Simulation summary

* Ca2Sn3Bi3 [#189]: r2SCAN+rVV10 atomic volume 29.9 Å3/atom
* YMgCuAu [F-43m]: r2SCAN absorptive part of the interband relative permittivity at 3 eV 9.7, absorptive part of the interband relative permittivity at 5 eV 6.1
* RbNaZrBr6 [#163]: r2SCAN+rVV10 conduction-band density-of-states effective mass 6.9 m₀, effective density of states in the conduction band at 300 K 4.5e+20 cm^-3, splitting between the lowest and second-lowest conduction bands 0.00 eV, m_h* 14 m₀, effective hole mass for density of states calculations 21 m₀, effective density of states at the valence band edge at 300 K 2.4e+21 cm^-3
* TlCoNbS3 [#11]: r2SCAN atomic volume 20.8 Å3/atom
* C2H6Cl3O2Ta [#2]: r2SCAN+rVV10 binding energy per atom relative to free atoms (SOC included) 4.32 eV/atom
* Sc5Pd4Pt [P4/mmm]: r2SCAN DOS at E_F with SOC 0.57 per eV per atom
* Pt2SnSe6 [#12]: r2SCAN+rVV10 shifted to the HSE06 gap principal refractive index at 589 nm (32° from a) 4.67, n at 589 nm along the indicatrix axis 55° from the crystallographic c axis 5.09, real part of the refractive index for E ∥ b at 589 nm 5.51
* CaMnAl9 [P63/mmc]: r2SCAN mean Bader charge on calcium atoms 1.39 e, mean Bader charge on manganese atoms -4.18 e, mean Bader charge on aluminum atoms 0.31 e
* Ti2Ir5ZnB2 [#127]: r2SCAN Ti-3d N(E_F) per eV per Ti atom 0.38, Ir-5d N(E_F) per eV per Ir atom 0.21, Zn-3d N(E_F) per eV per Zn atom 0.007, B-2p N(E_F) per eV per B atom 0.043
* Fe3Co5 [#166]: r2SCAN volume magnetization μ_0M 2.34 T, spin polarization ratio at the Fermi level -65 %
* Gd2YPt2CuIn3 [#38]: r2SCAN electric field gradient V_zz at Gd 10.0 ×10²¹ V/m², (V_xx − V_yy)/V_zz at the Gd site 0.30, Gd NQCC (absolute value) 307 MHz, highest ν_NQR(Gd) 156 MHz, electric field gradient V_zz at Y 5.08 ×10²¹ V/m², (V_xx − V_yy)/V_zz at the Y site 0.15
* K2VSeS2 [P-1]: r2SCAN+rVV10 avg. Bader vol. (K) 21.8 Å³, avg. Bader vol. (V) 10.6 Å³, avg. Bader vol. (Se) 42.3 Å³, avg. Bader vol. (S) 35.5 Å³